compound & case & functional & remark & result \\
\hline
amorphous oxide of In and Zn in the atomic ratio 2:1 & In atom (bonded to 5 O; to 6 O without the defect; 3.30 Å from the defect) at interstitial H (charge -1; as H on metal; nearest metals Zn at 1.7 Å, In at 2.0 Å, Zn at 2.7 Å, In at 2.8 Å and In at 3.2 Å) & r2SCAN & not checked against measurements; a learned potential made the glass; usually not the lowest form at this charge; without the cell's charged background, about 0.2 eV higher per unit of positive charge; with the core hole its sign may differ & initial-state In 1s core-level binding energy shift relative to the In average in the defect-free film -0.27 eV; In 1s BE shift (initial state only, same atom, defective minus pristine) -0.09 eV \\
amorphous In-Ga-Zn oxide (In:Ga:Zn = 2:1:3) & In atom (bonded to 5 O; 2.98 Å from the defect) at an O vacancy holding two H (charge +2; as one H on metal and a hydroxyl; the missing O was bonded to 1 In and 2 Zn; nearest metals Zn at 1.9 Å, In at 2.2 Å, Zn at 2.4 Å, In at 3.1 Å and Zn at 3.6 Å) & r2SCAN & not checked against measurements; a learned potential made the glass; without the cell's charged background, about 0.2 eV higher per unit of positive charge; with the core hole its sign may differ & initial-state In 1s core-level binding energy shift relative to the In average in the defect-free film 0.45 eV; In 1s BE shift (initial state only, same atom, defective minus pristine) 0.31 eV \\
amorphous indium gallium zinc oxide with an atomic ratio of In:Ga:Zn = 3:1:1 & In atom (bonded to 5 O; 3.75 Å from the defect) at an O vacancy (charge +2; the missing O was bonded to 1 In and 3 Zn; nearest metals Zn at 2.2 Å, Zn at 2.6 Å, In at 2.7 Å, Zn at 2.7 Å and Zn at 3.3 Å) & r2SCAN & not checked against measurements; a learned potential made the glass; without the cell's charged background, about 0.2 eV higher per unit of positive charge; with the core hole its sign may differ & initial-state In 1s core-level binding energy shift relative to the In average in the defect-free film 0.06 eV; In 1s BE shift (initial state only, same atom, defective minus pristine) -0.11 eV \\
amorphous indium gallium zinc oxide with an atomic ratio of In:Ga:Zn = 5:1:6 & In atom (bonded to 6 O; to 7 O without the defect; 3.96 Å from the defect) at an O vacancy holding one H (charge -1; as H on metal; the missing O was bonded to 1 In and 3 Zn; nearest metals Zn at 1.6 Å, Zn at 1.8 Å, In at 2.0 Å, Zn at 2.2 Å and Zn at 3.1 Å) & r2SCAN & not checked against measurements; a learned potential made the glass; it may ionize in a larger cell; metals trap two of the electrons, and in HSE06 such forms are almost never as stable as charge +1; without the cell's charged background, about 0.2 eV higher per unit of positive charge; with the core hole its sign may differ & initial-state In 1s core-level binding energy shift relative to the In average in the defect-free film -0.05 eV; In 1s BE shift (initial state only, same atom, defective minus pristine) -0.07 eV \\
amorphous In-Ga oxide (In:Ga = 3:1) & In atom (bonded to 5 O; 3.50 Å from the defect) at an O vacancy holding one H (charge +1; as H on metal; the missing O was bonded to 1 In and 2 Ga; nearest metals Ga at 2.1 Å, In at 2.3 Å, Ga at 2.7 Å, Ga at 3.3 Å and In at 3.5 Å) & r2SCAN & not checked against measurements; a learned potential made the glass; without the cell's charged background, about 0.2 eV higher per unit of positive charge; with the core hole its sign may differ & initial-state In 1s core-level binding energy shift relative to the In average in the defect-free film 0.01 eV; In 1s BE shift (initial state only, same atom, defective minus pristine) 0.03 eV \\
amorphous indium gallium zinc oxide with an atomic ratio of In:Ga:Zn = 3:1:2 & In atom (bonded to 6 O; 3.55 Å from the defect) at an O vacancy holding one H (charge -1; as H on metal; the missing O was bonded to 2 In, 1 Ga and 1 Zn; nearest metals Zn at 1.9 Å, Ga at 2.0 Å, In at 2.1 Å, In at 2.4 Å and Ga at 3.4 Å) & r2SCAN & not checked against measurements; a learned potential made the glass; it may ionize in a larger cell; metals trap two of the electrons, and in HSE06 such forms are almost never as stable as charge +1; without the cell's charged background, about 0.2 eV higher per unit of positive charge; with the core hole its sign may differ & initial-state In 1s core-level binding energy shift relative to the In average in the defect-free film 0.17 eV; In 1s BE shift (initial state only, same atom, defective minus pristine) 0.10 eV \\
amorphous In-Ga oxide (In:Ga = 1:1) & In atom (bonded to 5 O; 3.85 Å from the defect) at an O vacancy (charge 0; the missing O was bonded to 2 In and 1 Ga; nearest metals Ga at 1.5 Å, In at 1.7 Å, In at 2.7 Å, Ga at 3.1 Å and Ga at 3.2 Å) & r2SCAN & not checked against measurements; a learned potential made the glass; with the core hole its sign may differ & initial-state In 1s core-level binding energy shift relative to the In average in the defect-free film 0.17 eV; In 1s BE shift (initial state only, same atom, defective minus pristine) 0.08 eV \\
a-InGaZnO4 (cooling rate 3 K/ps) & In atom (neighbours O at 2.16, 2.19, 2.20, 2.21 and 2.24 Å; H at 1.89 Å; nearest metal Ga at 3.09 Å; 1.89 Å from the defect) at interstitial H (charge -1; as H on metal; nearest metals In at 1.9 Å, In at 2.0 Å, Ga at 2.7 Å, Ga at 2.8 Å and Zn at 3.0 Å) & r2SCAN & not checked against measurements; a learned potential made the glass; usually not the lowest form at this charge; without the cell's charged background, about 0.2 eV higher per unit of positive charge; with the core hole its sign may differ & initial-state In 1s core-level binding energy shift relative to the In average in the defect-free film -0.05 eV; In 1s BE shift (initial state only, same atom, defective minus pristine) -0.08 eV \\
amorphous indium gallium zinc oxide with an atomic ratio of In:Ga:Zn = 4:2:3 & In atom (neighbours O at 2.06, 2.11, 2.17, 2.20 and 2.29 Å; nearest metal In at 3.18 Å), quenched, defect-free, sample ID 5 & r2SCAN & not checked against measurements; a learned potential made the glass & initial-state In 1s core-level binding energy shift relative to the In average in the defect-free film 0.18 eV \\
amorphous indium gallium zinc oxide with an atomic ratio of In:Ga:Zn = 4:1:1 & In atom (bonded to 6 O; 3.82 Å from the defect) at an O vacancy holding two H (charge 0; as two H on metals; the missing O was bonded to 2 In, 1 Ga and 1 Zn; nearest metals Ga at 2.0 Å, In at 2.4 Å, Zn at 2.4 Å, In at 2.5 Å and In at 3.2 Å) & r2SCAN & not checked against measurements; a learned potential made the glass; with the core hole its sign may differ & initial-state In 1s core-level binding energy shift relative to the In average in the defect-free film 0.04 eV; In 1s BE shift (initial state only, same atom, defective minus pristine) 0.07 eV \\
amorphous indium gallium zinc oxide with an atomic ratio of In:Ga:Zn = 1:2:1 & In atom (bonded to 6 O; 2.63 Å from the defect) at interstitial H (charge -1; as a hydroxyl; nearest metals Ga at 2.3 Å, In at 2.4 Å, Ga at 2.6 Å, Zn at 2.6 Å and In at 2.6 Å) & r2SCAN & not checked against measurements; a learned potential made the glass; metals trap two of the electrons, and in HSE06 such forms are almost never as stable as charge +1; includes a lasting rearrangement of the glass; without the cell's charged background, about 0.2 eV higher per unit of positive charge; with the core hole its sign may differ & initial-state In 1s core-level binding energy shift relative to the In average in the defect-free film -0.35 eV; In 1s BE shift (initial state only, same atom, defective minus pristine) 0.27 eV \\
amorphous indium gallium zinc oxide with an atomic ratio of In:Ga:Zn = 5:1:3 & In atom (neighbours O at 1.99, 2.09, 2.15, 2.17 and 2.23 Å; nearest metal Zn at 2.93 Å; 2.33 Å from the defect) at an O vacancy (charge +2; the missing O was bonded to 3 In and 1 Zn; nearest metals In at 2.3 Å, In at 2.3 Å, Zn at 2.6 Å, In at 2.6 Å and In at 3.7 Å) & r2SCAN & not checked against measurements; a learned potential made the glass; without the cell's charged background, about 0.2 eV higher per unit of positive charge; with the core hole its sign may differ & initial-state In 1s core-level binding energy shift relative to the In average in the defect-free film 0.17 eV; In 1s BE shift (initial state only, same atom, defective minus pristine) 0.73 eV \\
amorphous oxide of In and Ga in the atomic ratio 1:2 & In atom (bonded to 5 O; 3.73 Å from the defect) at interstitial H (charge -1; as a hydroxyl; nearest metals In at 2.6 Å, In at 2.7 Å, Ga at 2.9 Å, Ga at 3.0 Å and Ga at 3.2 Å) & r2SCAN & not checked against measurements; a learned potential made the glass; metals trap two of the electrons, and in HSE06 such forms are almost never as stable as charge +1; includes a lasting rearrangement of the glass; without the cell's charged background, about 0.2 eV higher per unit of positive charge; with the core hole its sign may differ & initial-state In 1s core-level binding energy shift relative to the In average in the defect-free film 0.31 eV; In 1s BE shift (initial state only, same atom, defective minus pristine) 0.02 eV \\
amorphous indium gallium zinc oxide with an atomic ratio of In:Ga:Zn = 2:1:1 & In atom (bonded to 6 O and 1 H; to 6 O without the defect; 2.01 Å from the defect) at interstitial H (charge -1; as H on metal; nearest metals Ga at 1.9 Å, In at 2.0 Å, Zn at 2.5 Å, In at 3.0 Å and In at 3.1 Å) & r2SCAN & not checked against measurements; a learned potential made the glass; usually not the lowest form at this charge; without the cell's charged background, about 0.2 eV higher per unit of positive charge; with the core hole its sign may differ & initial-state In 1s core-level binding energy shift relative to the In average in the defect-free film -0.01 eV; In 1s BE shift (initial state only, same atom, defective minus pristine) -0.22 eV \\
amorphous indium gallium zinc oxide with an atomic ratio of In:Ga:Zn = 1:1:4 & In atom (bonded to 5 O; 3.36 Å from the defect) at an O vacancy holding one H (charge -1; as H on metal; the missing O was bonded to 1 In and 3 Zn; nearest metals Ga at 1.5 Å, In at 1.8 Å, Zn at 2.5 Å, Zn at 2.6 Å and Zn at 3.3 Å) & r2SCAN & not checked against measurements; a learned potential made the glass; metals trap two of the electrons, and in HSE06 such forms are almost never as stable as charge +1; without the cell's charged background, about 0.2 eV higher per unit of positive charge; with the core hole its sign may differ & initial-state In 1s core-level binding energy shift relative to the In average in the defect-free film 0.39 eV; In 1s BE shift (initial state only, same atom, defective minus pristine) 0.11 eV \\
amorphous oxide of In and Zn in the atomic ratio 1:3 & In atom (neighbours O at 2.09, 2.12, 2.13, 2.14 and 2.15 Å; nearest metal Zn at 2.96 Å), quenched, defect-free, sample ID 4 & r2SCAN & not checked against measurements; a learned potential made the glass & initial-state In 1s core-level binding energy shift relative to the In average in the defect-free film -0.28 eV \\